[PBEsol] monoclinic Al₃GaP₂Sb₂ in #6: bulk elastic modulus = 65 GPa